low-density a-InGaZnO<sub>4</sub> (ρ = 4.75 g/cm³), O atom (bonded to 1 In, 1 Ga and 1 Zn; 3.16 Å from the defect) at an O vacancy holding one H (charge +1; as H on metal; the missing O was bonded to 1 In and 2 Ga; nearest metals In at 2.0 Å, Ga at 2.7 Å, Ga at 2.9 Å, Zn at 3.2 Å and Zn at 3.3 Å) by HSE06 on r2SCAN geometries (remark: such values missed their lab check; a learned potential made the glass; includes a lasting rearrangement of the glass) → ¹⁷O quadrupolar coupling constant C_Q 4.65 MHz
amorphous InGaZnO_x (In/Ga/Zn molar ratio 2/1/2), O atom (bonded to 2 In and 1 Ga; 2.70 Å from the defect) at interstitial H (charge -1; as H on metal; nearest metals In at 1.8 Å, In at 2.0 Å, In at 3.0 Å, Ga at 3.0 Å and Zn at 3.2 Å) by LAK on r2SCAN geometries (remark: such values missed their lab check; a learned potential made the glass; usually not the lowest form at this charge) → ¹⁷O quadrupolar coupling constant C_Q 4.74 MHz
amorphous In<sub>2</sub>O<sub>3</sub> (a-In<sub>2</sub>O<sub>3</sub>), O atom (bonded to 4 In; 3.33 Å from the defect) at interstitial H (charge -1; as H on metal; nearest metals In at 1.7 Å, In at 2.0 Å, In at 3.0 Å, In at 3.1 Å and In at 3.1 Å) by LAK on r2SCAN geometries (remark: such values missed their lab check; a learned potential made the glass; usually not the lowest form at this charge; includes a lasting rearrangement of the glass) → ¹⁷O quadrupolar coupling constant C_Q -3.32 MHz
amorphous In-Ga-Zn oxide (In:Ga:Zn = 5:1:3), O atom (bonded to 2 In, 1 Ga and 1 Zn; 2.83 Å from the defect) at an O vacancy holding two H (charge 0; as two H on metals; the missing O was bonded to 2 In and 1 Zn; nearest metals In at 2.1 Å, In at 2.1 Å, Zn at 2.2 Å, In at 3.2 Å and Zn at 3.2 Å) by DFT (r2SCAN) (remark: such values missed their lab check; a learned potential made the glass) → ¹⁷O quadrupolar coupling constant C_Q 2.77 MHz, quadrupolar asymmetry parameter η<sub>Q</sub> 0.39